Calculated properties

## clean (110) facet of Mo, reaction GaCl3 → GaCl2* + Cl* at a full inhibitor layer of butanethiol (bound by BuSH → C4H9S* + ½ H2; 5.9 per nm²), less one molecule per cell,, surface cell area 1.54 nm²
r²SCAN+rVV10 results
remark: not checked against measurements; other bonds change too; the inhibitors move aside, over an unknown barrier
ΔE_rxn (separated reactants → adsorbed products): -3.23 eV

## O-transfer step from adsorbed CHC(O)CF2O to the Cu(111) surface, CHC(O)CF2O* → CHC(CF2)O* + O*
RPBE//rev-vdW-DF2 results
remark: not checked against measurements
reaction energy relative to isolated adsorbed species, without coadsorbate interactions: 1.11 eV